Computed values

LiPbCu15Zn7Sn8S32 in P1 | r2SCANh | formation energy per atom: -0.61 eV per atom